According to r2SCAN+rVV10, Si(OEt)4 adsorbed on amorphous InGaZnO4 with 6.9 OH per nm² (coverage 0.86 per nm², intact) (remark: partly dissociated, with a bond stretched by over 18%; one small patch, and a learned potential made the glass; the surface is metastable, as it has a lower form; a bond of the surface opens) has a shortest O-Ga bond length between adsorbate and surface of 1.87 Å, a shortest Si-O bond length between adsorbate and surface of 1.69 Å, a shortest hydrogen bond donated by surface O-H groups, H···O distance of 1.68 Å, a largest Δd(Si-O) on adsorption of 0.300 Å and a largest Δd(C-O) on adsorption of 0.019 Å.
At the r2SCAN+rVV10 level, OH adsorbed on GaN(0001), with OH on three in four of the top Ga atoms and H2O on the rest (coverage 0.95 per nm², intact) (remark: a self-trapped state could be lower; the gap nearly closes, so it's sensitive to the cell and method; the slab has an unscreened polarization field; the surface is metastable, as it has a lower form; at best metastable, as a reacted form is lower in r2SCAN+rVV10; a bond of the surface opens) shows a shortest O-Ga bond length between adsorbate and surface of 2.02 Å and a largest Δd(O-H) on adsorption of -0.011 Å.
According to r2SCAN+rVV10, atomic O adsorbed on GaAs(100)-(2×2), ending in As dimers with one H each (coverage 0.78 per nm²) (remark: at best metastable, as a reacted form is lower in r2SCAN+rVV10; a bond of the surface opens) has a shortest O-Ga bond length between adsorbate and surface of 2.03 Å and a shortest O-As bond length between adsorbate and surface of 1.87 Å.
At the r2SCAN+rVV10 level, ethanoic acid adsorbed on the clean (110) face of In₀.₅Ga₀.₅As (coverage 0.69 per nm², intact) (remark: the alloy is an ordered stand-in) shows a shortest O-Ga bond length between adsorbate and surface of 2.04 Å, a largest Δd(C-O) on adsorption of -0.048 Å, a largest Δd(O-H) on adsorption of 0.031 Å and a largest C-C bond length change upon adsorption of -0.012 Å.
At the r2SCAN+rVV10 level, O3 adsorbed on bare β-Ga2O3(010) (coverage 0.73 per nm², intact) (remark: the program warned about an electronic state; the gap nearly closes, so it's sensitive to the cell and method; the surface is metastable, as it has a lower form) shows a shortest O-Ga bond length between adsorbate and surface of 1.95 Å and a largest O-O bond length change upon adsorption of 0.087 Å.